ordered In0.25Al0.75As [P-43m, #215], magnesium at the indium position, ordered structure, atoms exchanged with the bulk elements / r2SCAN with HSE06 band edges (remark: not checked against measurements) / defect formation energy with EF halfway between the VBM and CBM: -0.33 eV / most stable charge state with the Fermi level at midgap: -1 e